Computed values

1. In₂GaAl₃N₆ in Cm, +1.5% biaxial strain in the (001) plane, other dimensions held: DFT-PBE E(ε) − E(0) 6.267 meV atom⁻¹, average in-plane normal stress (+ tensile, − compressive) 5.332 GPa